First-principles data

1. C13H13NO (P-1): r²SCAN+rVV10 shear modulus 5.7 GPa, Young's modulus 15.0 GPa, Poisson ratio 0.31, density 1.36 g/cm³, hydrostatic bulk modulus 12.4 GPa, universal anisotropy index 4.2
2. C20H16MnN6O10 (P-1): r²SCAN+rVV10 nearest neighbours (O–H) 0.98 Å, nearest neighbours (N–H) 1.03 Å, nearest neighbours (C–H) 1.08 Å, nearest neighbours (C–O) 1.24 Å, nearest neighbours (C–N) 1.33 Å, nearest neighbours (C–C) 1.38 Å
3. Ba5Sr3 (Cmmm): r2SCAN nearest neighbours (Ba–Sr) 4.33 Å, nearest neighbours (Ba–Ba) 4.35 Å
4. SrRuO3 (C2/m): r2SCAN energy above hull 131 meV/atom, cohesive energy 5.24 eV/atom, density 6.13 g/cm³; vs experimental value: SrRuO3 (orthorhombic, Pnma): density 6.484 g/cm³
5. Sc6Ni5 (Immm): r2SCAN nearest neighbours (Sc–Ni) 2.64 Å
6. Li6Mg3Tl (P21/m): r2SCAN nearest neighbours (Li–Tl) 2.81 Å, nearest neighbours (Li–Li) 2.90 Å, nearest neighbours (Li–Mg) 2.90 Å
7. Y3Au4Ge4 (Immm): r2SCAN plasma frequency 2.74 eV, rms Fermi velocity 5.33 ×10⁵ m/s, resistivity times mean free path 38.5 ×10⁻¹⁶ Ω m², lowest plasma frequency 1.75 eV, highest plasma frequency 3.82 eV, resistivity times mean free path along best axis 21.8 ×10⁻¹⁶ Ω m²
8. In2Ti5N3 (R-3m): r2SCAN (remark: metallic, and in good metals electrons carry most of the heat) electronic thermal conductivity by Wiedemann Franz at 300 K 12 W/(m K), bulk over shear modulus 1.54, longitudinal sound speed 6.97 km/s, transverse sound speed 4.11 km/s, mean sound speed 4.56 km/s, Debye temperature 572 K, minimum lattice thermal conductivity 1.5 W/(m K)
9. Ti2V4Ga3N3 (C2/c): r2SCAN mean Bader basin volume (Ti) 9.4 Å³, mean Bader basin volume (V) 9.8 Å³, mean Bader basin volume (Ga) 18.9 Å³, mean Bader basin volume (N) 10.2 Å³
10. CsAsSe2 (Pbca): r²SCAN+rVV10 shifted to the HSE06 gap computed onset above band gap 0.21 eV, onset of direct absorption at 10 per μm 2.75 eV, direct absorption at 589 nm 0.00 per μm, efficiency of an ideal solar cell 0.5 μm thick by direct absorption 16.1 %
11. LiIn3As2Se2 (P-4m2): HSE06 computed band gap 1.15 eV
12. Ba2PtAuZn6 (Fm-3m): r2SCAN net spin moment (with spin-orbit coupling) 0.63 μB per formula unit
13. Ba3InSe4Cl (I4/mcm): r2SCAN r2SCAN gap without the coupling 2.83 eV
14. Y3Pd2PtIn3 (P-62m): r2SCAN absorption of a small sphere in water (400 to 700 nm) 17 μm²/μm³, absorption of a small sphere in water (700 to 1350 nm) 6.8 μm²/μm³
15. Y3ScAl8 (R3m): r2SCAN absorption of a small sphere in water (400 to 700 nm) 13 μm²/μm³, absorption of a small sphere in water (700 to 1350 nm) 3.9 μm²/μm³
16. CaMo2O4 (Pnma): HSE06 computed least direct gap 2.89 eV